Calculated properties

Compound	Symmetry	Theory	Result
tetragonal CuHfGeAs	P4/nmm, tetragonal	r2SCAN meta-GGA	density ρ 9.89 g/cc; ΔE vs. competing phases 19 meV/atom; cohesive energy E$_c$ 4.81 eV per atom; total density of states (TDOS) at E$_F$ 0.13 per eV per atom
(010)-oriented monoclinic V$_2$O$_3$ surface	C2/c, monoclinic	r2SCAN+U+rVV10	surface energy γ 1.80 J/m^2
Sc6Al2N	Fm-3m	r2SCAN meta-GGA	elongation of the Wulff shape 1; degree of flatness of the equilibrium particle shape 1; weighted surface energy of the Wulff shape 1.317 J/m^2; energy of formation of a 5 nm nanocrystal -0.539 eV per atom; equilibrium crystal shape (ECS) sphericity Ψ 0.92
orthorhombic Al$_5$U	Cmmm, orthorhombic	r2SCAN meta-GGA	atomic volume 18.4 Å^3/atom